First-principles data

| compound | space group | theory | theoretical Eg [eV] |
|---|---|---|---|
| Y2Ti3MoO12 | P21/c | HSE | 3.74 |